Simulation summary

monoclinic PdNi2Sn4 (C2/m, no. 12), (110)-oriented surface, 11.6 Å film / r2SCAN / E_vac − EF 4.53 eV
monoclinic Ba2N2F (C2/c, no. 15), (010)-oriented surface, 4.1 Å film / PBEsol / E_vac − EF 1.39 eV
tetragonal Zr2Ge (P4/nmm, no. 129), (100)-oriented surface, 9.8 Å film / LDA / E_vac − EF 3.81 eV
tetragonal Ni3Fe (P4/mmm, no. 123), (110)-oriented surface, 5.2 Å film / HSE12s (remark: doubtful) / E_vac − EF 4.20 eV